Simulation summary

Calculations on hafnium substituting for niobium (site 2 of 2) in C$_5$Nb$_2$Ti$_2$W (R3m) (1 in every 8 substituted) with r²SCAN (remark: doubtful: the cells may differ in a second way, such as a distortion that only some of them made, so their differences needn't come from the stated change) yield a density of states within about 0.4 eV of the Fermi energy of 0.283 states/eV per atom.
Calculations on Mo$_4$YZr (F-43m) with HSE yield a density of states within about 0.4 eV of the Fermi energy of 0.728 states/eV per atom.
With HSE, we obtain for Zr7TaHg8 (Fmmm) (close pair) a density of states within about 0.4 eV of the Fermi energy of 0.709 states/eV per atom.
Calculations on In2AlSb3 (Cmc21) with vdW-DF2 yield a density of states within about 0.4 eV of the Fermi energy of 0.355 states/eV per atom.